IrAl (Pm-3m), randomly placed interstitial N atoms, 2.8 per 100 lattice sites, begun on the site that a DFT search chose by PBEsol (remark: the interstitials may not be on their most stable site; many interstitials left their starting site) → minimum N–N nearest-neighbor distance 2.50 Å, shortest N–Al distance 1.79 Å, shortest N–Ir distance 1.96 Å, minimum Al–Al nearest-neighbor distance 2.79 Å, shortest Al–Ir distance 2.37 Å, minimum Ir–Ir nearest-neighbor distance 2.71 Å
Ta$_{30}$Ti$_{45}$N$_{25}$ in amorphous form, melt-quenched by PBEsol (remark: one sample is partly crystalline; a learned potential made the glass) → shortest N–N nearest-neighbor distance 2.50 Å, shortest N–Ta distance 2.00 Å, shortest N–Ti distance 1.93 Å, shortest Ta–Ta nearest-neighbor distance 2.48 Å, shortest Ta–Ti distance 2.49 Å, shortest Ti–Ti nearest-neighbor distance 2.22 Å
TaN (Fm-3m), randomly placed N vacancies, 2.9 per 100 lattice sites, or 6% of the N sites by PBEsol (remark: the perfect host distorts too) → minimum N–N nearest-neighbor distance 2.77 Å, shortest N–Ta distance 2.11 Å, minimum Ta–Ta nearest-neighbor distance 2.76 Å
MoSi$_{2}$ (I4/mmm), randomly distributed N interstitials, 12.2 per 100 lattice sites by PBEsol (remark: not fully relaxed) → minimum N–N nearest-neighbor distance 2.44 Å, shortest N–Mo distance 1.95 Å, shortest N–Si distance 1.70 Å, minimum Mo–Mo nearest-neighbor distance 2.85 Å, shortest Mo–Si distance 2.37 Å, minimum Si–Si nearest-neighbor distance 2.32 Å
Mo$_{30}$Si$_{45}$N$_{25}$ in amorphous form, melt-quenched by PBEsol (remark: a learned potential made the glass) → shortest N–N nearest-neighbor distance 2.44 Å, shortest N–Mo distance 1.88 Å, shortest N–Si distance 1.65 Å, shortest Mo–Mo nearest-neighbor distance 2.49 Å, shortest Mo–Si distance 2.34 Å, shortest Si–Si nearest-neighbor distance 2.25 Å
amorphous Ti54C36N10, melt-quenched by PBEsol (remark: some light atoms bonded to each other; a learned potential made the glass) → shortest N–N nearest-neighbor distance 2.55 Å, shortest N–C distance 2.54 Å, shortest N–Ti distance 1.87 Å, shortest C–C nearest-neighbor distance 1.40 Å, shortest C–Ti distance 1.91 Å, shortest Ti–Ti nearest-neighbor distance 2.46 Å
WSi2 (I4/mmm), randomly placed interstitial N atoms, 5.8 per 100 lattice sites by PBEsol → minimum N–N nearest-neighbor distance 2.42 Å, shortest N–W distance 1.96 Å, shortest N–Si distance 1.72 Å, minimum W–W nearest-neighbor distance 2.94 Å, shortest W–Si distance 2.36 Å, minimum Si–Si nearest-neighbor distance 2.38 Å